amorphous gallium zinc oxide with an atomic Ga:Zn ratio of 1:5, Zn atom (neighbours O at 1.93, 1.94, 1.94 and 2.13 Å; nearest metal Zn at 2.87 Å; 7.24 Å from the defect) at an O vacancy holding one H (charge 0; as H on metal; the missing O was bonded to 1 Ga and 2 Zn; nearest metals Zn at 1.8 Å, Zn at 2.1 Å, Zn at 2.7 Å, Zn at 2.8 Å and Ga at 2.8 Å) | HSE06 on r2SCAN geometries (remark: a learned potential made the glass; the structure isn't a minimum in HSE06; this form is never the stable one in HSE06) | s-like net spin within the atom's PAW radius: 0.001 electrons | p component of the local spin magnetization in the PAW sphere: 0.002 electrons | d-orbital spin population in the atom's PAW sphere: 0.002 electrons
reaction IrO2I(g) + e⁻ → IrO2⁺(g) + I(g) + 2e⁻ | ωB97M-V//ωB97X-D3(BJ) (remark: not checked against measurements; includes a large, rough spin-orbit shift) | E_th (thermochemical, 0 K): 12.98 eV
wurtzite ZnO with 8.33% Li and 8.33% Sc on the cation sublattice, single-domain, fully relaxed Zn40Li4Sc4O48 supercell, one special quasi-random structure | HSE06 hybrid DFT (remark: not checked against measurements) | stress-form piezoelectric constant (e33): 1.17 C/m² | stress-form piezoelectric constant (e31): -0.58 C/m² | stress-form piezoelectric constant (e15): -0.38 C/m² | effective piezoelectric stress coefficient e31,f of a clamped film: -1.24 C/m²
amorphous SiO2 of low density, one H2 molecule, at one cell's lowest site, centred 2.75 Å from the nearest atom of the undisturbed glass, closest contact H to O 2.54 Å | rev-vdW-DF2 on r2SCAN+rVV10 geometries (remark: not checked against measurements; the glass is a bond-switching model) | E(host + dissolved gas) − E(host) − E(free gas): -0.09 eV
MoB in I41/amd | RPBE//rev-vdW-DF2 (remark: not checked against measurements) | formation free energy at 200 °C including harmonic vibrational contributions: -0.519 eV/atom | formation free energy at 300 °C including harmonic vibrational contributions: -0.520 eV/atom | formation free energy at 400 °C including harmonic vibrational contributions: -0.520 eV/atom
reaction CHNH2* → NH2* + CH* on Mo/Si-terminated tetragonal MoSi2(110) | harmonic transition-state theory on r2SCAN+rVV10//rev-vdW-DF2 (remark: the same calculation in rev-vdW-DF2 missed its lab check on barriers) | log10 of the forward rate constant in s⁻¹ at 200 °C: 8.1 | log10 of the forward rate constant in s⁻¹ at 300 °C: 9.1 | log10 of the forward rate constant in s⁻¹ at 400 °C: 9.7 | base-10 logarithm of the per-site reverse rate constant in s⁻¹ at 300 °C and unit coverages: -5.3
gas-phase reaction Ba(dmap)2 + H2O → Ba(OH)(dmap) + Hdmap, dmap: 1-dimethylamino-2-propoxo | r2SCAN-D4//PBE0-D3(BJ) (remark: not checked against measurements; the saddle lies below the separated products; the reactants first form a complex; the barrier from the reactants' complex may be much higher) | H_TS − ΣH(separated reactants) at 298 K, one step: -77.2 kJ/mol
MoO2Cl2 adsorbed on the clean anatase TiO2(101) surface, adsorbed as the whole molecule, 0.86 per square nanometre | RPA@PBEsol//r2SCAN+rVV10 (remark: not checked against measurements; partly dissociated, with a bond stretched by over 18%) | energy of adsorption, negative when adsorption is favorable: -1.33 eV
Si in Fd-3m, ordered alloy with zinc at a site fraction x = 1/16 on the silicon sublattice, Si15Zn (F-43m), uncharged cell, stretched in the [111] direction with all other strains free to relax | r2SCAN meta-GGA | volume change at 15% tensile strain: 9.2 % | volume change at 17.5% tensile strain: 11.2 % | volume change at 20% tensile strain: 13.2 % | volume change at 22.5% tensile strain: 15.3 %
amorphous InGaZnO4 of low density (5.53 g/cm³), In atom (with a share of the trapped electrons; neighbours O at 2.09, 2.23, 2.38 and 2.40 Å; nearest metal Zn at 2.65 Å; 1.89 Å from the defect) at an O vacancy (charge 0; the missing O was bonded to 1 In, 1 Ga and 2 Zn; nearest metals In at 1.9 Å, Zn at 2.0 Å, Zn at 2.2 Å, Ga at 2.3 Å and Zn at 3.6 Å) | HSE06 on r2SCAN geometries (remark: such values missed their lab check, which had only other elements; a learned potential made the glass) | ¹¹⁵In quadrupolar coupling constant C_Q: -374 MHz | η (EFG): 0.49
Ru in P63/mmc, unsupported (0001) film with a thickness of 1.71 nm, made, thickness: 8 atomic layers, adsorbate: H (ordered, top side only), coverage: 7.9 atoms/nm² | r2SCAN meta-GGA | perpendicular offset Δz of H above the highest-lying atom of the film: 1.03 Å | shortest H(ads)–Ru interatomic distance: 1.87 Å
gas-phase reaction Co(EtCp)2 → Co(cyclo[C(CH2)CHCHCHCH])(EtCp) + CH3 | PBE0-D3(BJ) (remark: not checked against measurements; a ground state's spin is unsure) | heat of reaction, ΔH, at 298 K: 272.6 kJ/mol | ΔS_reaction (T = 298 K, P = 1 bar): 149 J/(mol K)